Computed values

The (110) surface of ScInMnSe3 in Cmcm (3.7 Å film) was studied in HSE06 hybrid DFT (remark: not the ground state), where its total magnetic moment per atom equals 0.83 μB per atom.
CaMn2C2 in Fddd was studied in GGA-PBEsol, where its total magnetic moment per atom equals 0.31 μB per atom.
A (010)-oriented surface of MnBiSe2Br in No. 62 (8.0 Å film) was studied in HSE06 hybrid DFT (remark: not the ground state), where its total magnetic moment per atom equals 1.00 μB per atom.
A (11-20)-oriented surface of VSnO2 in No. 166 (9.1 Å film) was studied in HSE03, where its total magnetic moment per atom equals 0.44 μB per atom.
Within DFT-LDA, RbKMn2Cl6 in No. 65 is found to have a total magnetic moment per atom of 1.00 μB per atom.
A (100)-oriented surface of EuPtGe3 in No. 107 (6.7 Å film) was studied in PBEsol+SOC, where its total magnetic moment per atom equals 1.36 μB per atom.
Within optB88-vdW, SrMn2F6 in No. 162 is found to have a total magnetic moment per atom of 1.11 μB per atom.
A (100)-oriented surface of FePd2Cu in No. 139 (9.7 Å film) was studied in GGA-PBEsol, where its total magnetic moment per atom equals 0.98 μB per atom.
A (010) slab of HfCo6Zn5 (about 12 Å thick ({110} on the underlying cubic axes), with Li for the outermost Zn) was studied in GGA-PBEsol (remark: doubtful), where its total magnetic moment per atom equals 0.33 μB per atom.
MoGe2O6 in C2/c was studied in HSE06 hybrid DFT, where its total magnetic moment per atom equals 0.22 μB per atom.
Within r2SCAN meta-GGA, Ir2Co5 in No. 12 (remark: doubtful: two programs disagree under PBEsol) is found to have a total magnetic moment per atom of 1.65 μB per atom.
A (10-10)-oriented surface of V2FePt6 in No. 189 (6.4 Å film) was studied in GGA-PBEsol (remark: not the ground state; doubtful: the cells may be in different spin or electronic states, so their differences needn't come from the stated change), where its total magnetic moment per atom equals 0.50 μB per atom.
Within r2SCAN meta-GGA, a (100)-oriented surface of RhCo in No. 141 (5.4 Å film) is found to have a total magnetic moment per atom of 1.60 μB per atom.
A (100)-oriented surface of NpRu2Si2 in No. 139 (6.2 Å film) was studied in GGA-PBEsol, where its total magnetic moment per atom equals 0.76 μB per atom.
Within HSE06 hybrid DFT, a (100)-oriented surface of Cs2VF4 in No. 139 (10.6 Å film) (remark: not the ground state) is found to have a total magnetic moment per atom of 0.43 μB per atom.
Co6AlAgCu6 in No. 6 was studied in DFT-LDA, where its total magnetic moment per atom equals 0.65 μB per atom.
A (010)-oriented surface of PbCl2-type EuCl2 (8.8 Å film) was studied in HSE06 hybrid DFT, where its total magnetic moment per atom equals 2.33 μB per atom.
Within HSE06 hybrid DFT, V2CoNi2Si4 in No. 156 is found to have a total magnetic moment per atom of 0.27 μB per atom.
Within r2SCAN meta-GGA, a (110)-oriented surface of Mn2FePtNi2 in No. 99 (7.7 Å film) is found to have a total magnetic moment per atom of 2.18 μB per atom.
The (100) surface of TiMnSb in P4/nmm (8.1 Å film) was studied in r2SCAN meta-GGA (remark: doubtful), where its total magnetic moment per atom equals 0.33 μB per atom.
Within HSE06 hybrid DFT, ScMnGe in No. 189 is found to have a total magnetic moment per atom of 1.19 μB per atom.
Within r2SCAN meta-GGA, MnFe2Ni3 in Amm2 is found to have a total magnetic moment per atom of 1.92 μB per atom.
Li2MnTeO6 in No. 5 was studied in HISS, where its total magnetic moment per atom equals 0.30 μB per atom.
A (110)-oriented surface of CrIrGa2 in No. 225 (10.7 Å film) was studied in MS-B86bl, where its total magnetic moment per atom equals 0.84 μB per atom.
Within HSE06 hybrid DFT, LaFeSnN in No. 129 is found to have a total magnetic moment per atom of 0.61 μB per atom.
The (110) surface of Zr2Ti2CrN5 in I4/mmm (8.7 Å film) was studied in rMS-RPBEl, where its total magnetic moment per atom equals 0.30 μB per atom.
A (110) slab of FePd2Zn (about 8 Å thick, with Ag for the outermost Zn) was studied in r2SCAN meta-GGA, where its total magnetic moment per atom equals 0.91 μB per atom.
Within HSE06 hybrid DFT, YbMn2Ge2 in No. 139 is found to have a total magnetic moment per atom of 1.49 μB per atom.
IrNi6Cu5 in No. 71 was studied in r2SCAN meta-GGA, where its total magnetic moment per atom equals 0.29 μB per atom.
A (100)-oriented surface of VGa3 in No. 139 (3.7 Å film) was studied in GGA-PBEsol, where its total magnetic moment per atom equals 0.43 μB per atom.
Within GGA-PBEsol, a (100)-oriented surface of CaMn2NP in No. 63 (3.6 Å film) is found to have a total magnetic moment per atom of 0.83 μB per atom.
CsCrSe2 in No. 160 was studied in PBEsol+U, where its total magnetic moment per atom equals 0.75 μB per atom.